crystal & space group & method & luminous transmittance in daylight (200 nm film) [%] & −ε′/ε″ (555 nm) & optical reflectivity at a wavelength of 555 nm [%] & polarization contrast in reflectance at 555 nm [points] \\
\hline
V3Zn2N & P4132 & r2SCAN meta-GGA & 0.00 & 0.00 & 51 & 0 \\